Computed values

compound, space group, functional, remark, result
WSSe on HfSSe, -, r2SCAN+rVV10 with HSE06 band edges, -, conduction band step from HfSSe to WSSe 1.44 eV
Ta(110) on CaTiO3(100) (orthorhombic perovskite structure), -, r2SCAN+rVV10, -, interface spacing 1.30 Å
"ScB2 (0001) [P6/mmm]/4H SiC (0001)B, fit 3", -, r2SCAN+rVV10 with HSE06 band edges, this method failed a lab check: a barrier's change between two metals on one substrate, n-type Schottky barrier 0.817 eV; p-type Schottky barrier 2.32 eV
In0.375Ga0.625As/In0.8125Al0.125Ga0.0625As0.0625P0.9375 on In0.375Ga0.625As(001), -, HSE06 with spin–orbit coupling, -, conduction band step from In0.375Ga0.625As to In0.8125Al0.125Ga0.0625As0.0625P0.9375 0.407 eV; valence band step from In0.8125Al0.125Ga0.0625As0.0625P0.9375 to In0.375Ga0.625As 0.475 eV; calculated band gap Eg of In0.375Ga0.625As 0.743 eV; calculated band gap Eg of In0.8125Al0.125Ga0.0625As0.0625P0.9375 1.62 eV
Mg (0001) [P6_3/mmc]/ScF3 (100) [Pm-3m], -, r2SCAN+rVV10 with HSE06 band edges, this method failed a lab check: a barrier's change between two metals on one substrate, n-type Schottky barrier 1.19 eV; p-type Schottky barrier 7.60 eV
"Fm-3m NaBr(100) on F-43m CuI(110), fit 2", -, r2SCAN+rVV10 with HSE06 band edges, -, valence band step from CuI to NaBr -2.08 eV; conduction band step from CuI to NaBr 0.703 eV
KF (100) [Fm-3m] with a LiF (100) [Fm-3m] overlayer, -, r2SCAN+rVV10, -, interfacial work of separation 0.281 J/m2; minimum interfacial distance 1.96 Å; interface dipole 0.917 eV
K2PtCl4 (001) [P4/mmm]/Al2O3 (01-12) [R-3c] interface, -, r2SCAN+rVV10 with HSE06 band edges, -, valence band step from Al2O3 to K2PtCl4 1.02 eV; conduction band step from Al2O3 to K2PtCl4 -4.10 eV
VW5B3, "Cm, no. 8", r²SCAN, -, incompressibility 330 GPa
MoSi2 on a Ga2AsSb (110) substrate, -, r²SCAN, -, interface energy 1.62 J/m2
ZrN (100) [Fm-3m]/MgO (100) [Fm-3m], -, r2SCAN+rVV10 with HSE06 band edges, this method failed a lab check: a barrier's change between two metals on one substrate, n-type Schottky barrier 1.73 eV; p-type Schottky barrier 4.97 eV
"NaCl (110) [Fm-3m]/Ga2AsP (100) [P-4m2] [zincblende (110)] interface, fit 2", -, r2SCAN+rVV10 with HSE06 band edges, -, valence band step from Ga2AsP to NaCl -3.87 eV; conduction band step from Ga2AsP to NaCl 1.06 eV
NbIr3 (100) [Pm-3m]/CuI (100) [F-43m], -, r2SCAN+rVV10 with HSE06 band edges, this method failed a lab check: a barrier's change between two metals on one substrate, n-type Schottky barrier 2.00 eV; p-type Schottky barrier 0.555 eV
MgO (100) [Fm-3m] with a ScGe (001) [Cmcm] overlayer, -, r2SCAN+rVV10, -, minimum interfacial distance 2.19 Å; interface dipole 1.65 eV
P-62m Pd2Si(10-10) on F-43m BeS(110), -, r2SCAN+rVV10 with HSE06 band edges, this method failed a lab check: a barrier's change between two metals on one substrate, n-type Schottky barrier 1.87 eV; p-type Schottky barrier 2.21 eV
"CdGeAs2 (110) [I-42d] with a NaBr (110) [Fm-3m] overlayer, fit 2", -, r2SCAN+rVV10, -, interfacial work of separation 0.477 J/m2; minimum interfacial distance 2.80 Å; interface dipole -0.965 eV